compound & space group & method & result \\
\hline
Ba2NiPt4Ge3 & P-4m2 & r²SCAN & quadrupole coupling size (Ni) 4.55 MHz; highest NQR line (Ni) 2.31 MHz \\
AgZnGa & C2/m & r²SCAN & states at the Fermi level per eV per atom of its element (Ag 4d) 0.051; states at the Fermi level per eV per atom of its element (Zn 3d) 0.010; states at the Fermi level per eV per atom of its element (Ga 4s) 0.079; states at the Fermi level per eV per atom of its element (Ga 4p) 0.46 \\
GaS$_{5}$Sr$_{2}$Zr & Cmc2$_{1}$ & r²SCAN & elastic constant (C11) 91.9 GPa; elastic constant (C12) 33.9 GPa; elastic constant (C13) 42.4 GPa; elastic constant (C22) 74.0 GPa; elastic constant (C23) 37.4 GPa; elastic constant (C33) 75.3 GPa \\
MnSeO$_{4}$·5H$_{2}$O & P-1 & r2SCAN+U+rVV10 shifted to the HSE06 gap & refractive index at long wavelengths 1.58; electronic permittivity 2.48; refractive index at 589 nm 1.59; birefringence at long wavelengths 0.017; birefringence at 589 nm 0.019; Abbe number 55 \\
CoF$_{6}$Ti & C2/m & r2SCAN+U & nearest neighbours (Ti–F) 1.87 Å; nearest neighbours (Co–F) 2.03 Å \\
O$_{4}$Sn$_{2}$Ti & P4$_{2}$/mbc & r²SCAN & electrons per atom (filled shells, O 2p) 5.0; band centre from the valence band top (filled shells, O 2p) -4.09 eV \\
NpRh$_{3}$ & Pm-3m & r²SCAN & unscreened plasma energy of free electrons 4.99 eV; lowest plasmon 11.26 eV; plasmonic quality −ε1/ε2 at 633 nm 0.34; sunlight absorbed by an opaque piece 38 %; daylight through a 10 nm film 23 %; mean interband ε2 from 800 to 2500 nm 43 \\
C$_{5}$H$_{4}$CaN$_{2}$O$_{5}$ & P2$_{1}$/c & r2SCAN+rVV10 & energy above hull 121 meV/atom; cohesive energy 5.36 eV/atom; density 2.18 g/cm³ \\
CuLa$_{2}$Ni & Amm2 & r²SCAN & resistivity times mean free path along worst axis 16.3 ×10⁻¹⁶ Ω m² \\
Br$_{2}$C$_{2}$N$_{2}$O$_{2}$ & P2$_{1}$2$_{1}$2$_{1}$ & r2SCAN+rVV10 & computed band gap 3.26 eV \\
CuGe$_{4}$Ir$_{3}$Y$_{2}$ & P-4m2 & r²SCAN & plasma frequency 4.23 eV; rms Fermi velocity 5.33 ×10⁵ m/s; resistivity times mean free path 15.5 ×10⁻¹⁶ Ω m²; lowest plasma frequency 2.29 eV; highest plasma frequency 4.92 eV; resistivity times mean free path along best axis 11.5 ×10⁻¹⁶ Ω m² \\
HMgPRa & P3m1 & r²SCAN & computed band gap 2.37 eV \\